crystal  space group  method  total energy with respect to the face-centered cubic phase [meV per atom]
xenon  Im-3m  rVV10  10.72